Computed values

We ran HISS on a Si dangling bond (backed by three Si, a centre of the Pb family) near the interface of SiO2 on Si(001) (0.9 Å into the Si from interface 1, total charge 0, reaction: Si-F + H2O → Si-OH + HF) (remark: one path at one site in one model; the products have a lower arrangement; not checked against measurements) and found that its product-state energy referenced to the isolated neutral passivated defect and gaseous H2O is 0.47 eV.